Calculated properties

CsO (Immm) by PBEsol -> static dielectric constant ε<sub>0</sub> 7.6
Cu<sub>3</sub>Ni<sub>2</sub> (C2/m), (100)-oriented surface, thickness t = 3.6 Å by LDA (remark: doubtful) -> workfunction 4.87 eV
ordered Hf<sub>0.5</sub>Ti<sub>0.5</sub>O<sub>2</sub> (C2/m), (110)-oriented surface, thickness t = 3.6 Å by MACE-MPA-0 (machine-learned potential) -> surface energy σ 0.48 J m⁻²
MoW<sub>2</sub>S<sub>5</sub>Se, neutral antisite S on the W sublattice (next to 5 S and 1 Se) in a sheet, 27-atom supercell, elemental reference states by PET-MAD-S 1.6 (machine-learned potential) -> defect formation energy 5.53 eV